1. c-BN, substitutional nickel on the boron site (Ni_B), charge 0, spin 3/2, about Td symmetry, nucleus: B with 4 N at 1.56 Å, 3.61 Å from the atom with the most spin, mean of 6 alike: HSE06 (remark: in a test radical the isotropic part was over 25% off the all-electron value) A(¹¹B) principal value (smallest in magnitude) -0.57 MHz, boron-11 HFC principal value (second largest in magnitude) -0.67 MHz, boron-11 HFC principal value (largest in magnitude) 0.82 MHz, core spin-polarisation contribution to the ¹¹B Fermi contact term 0.01 MHz
2. reaction Zr(N(CH3)2)4(g) + 3/2 [AlI3]2(g) + 5/2 H2(g) → ZrAl3(s) + 4 CH3NCH2(g) + 9 HI(g): RPBE//rev-vdW-DF2 (remark: this method missed its lab check, putting depositions too far uphill) electronic contribution to the reaction energy 12.72 eV, reaction free energy at 200 °C with each gas at 1 bar 6.33 eV, reaction free energy at 300 °C with each gas at 1 bar 5.20 eV, reaction free energy at 400 °C with each gas at 1 bar 4.08 eV